With SevenNet-l3i5 (machine-learned potential), we obtain for Ag2MgSnS4 [Ama2] a shear modulus (Hill average) of 13.97 GPa, a Young's modulus (Hill average) of 38.30 GPa, a Poisson's ratio (Hill average) of 0.371, a longitudinal speed of sound in a polycrystal of 4.073 km/s, a transverse speed of sound in a polycrystal of 1.845 km/s and an elastic Debye temperature of 212.8 K.